DFT results

PET-OMAD-S (machine-learned potential) gives orthorhombic Sc<sub>5</sub>InN<sub>6</sub> [Pmmm] an average volume per atom of 11.4 Å^3/atom.